At the PBE0-D3(BJ) level, gaseous GeMe3(SMe) shows a dipole moment of 1.94 D, a HOMO energy of -6.36 eV, a calculated HOMO-LUMO gap of 6.03 eV, a zero-point energy of 391.4 kJ/mol, a standard entropy at 298 K of 436 J/(mol K) and a harmonic wavenumber of the strongest infrared band of 842 cm-1.